When one impact of a neutral 5 eV H atom on Si3N4 (amorphous, with F and NH, rearranged) (polar angle 0°, aim 0.1 Å from highest Si, trajectory clearing F at 0.6 Å above the top by 0.69 Å and Si at 0.8 Å below the top by 0.10 Å, T_slab = 0 K) is calculated with r2SCAN molecular dynamics (remark: one trajectory, not a mean; a learned potential made the glass), the maximum depth d_max of H below the topmost host atom (negative above it) is -0.46 angstrom, the shortest distance reached between the projectile and any fluorine atom is 0.93 angstrom, the shortest distance reached between the projectile and any hydrogen atom is 1.51 angstrom, the shortest distance reached between the projectile and any nitrogen atom is 1.56 angstrom and the shortest distance reached between the projectile and any silicon atom is 1.76 angstrom.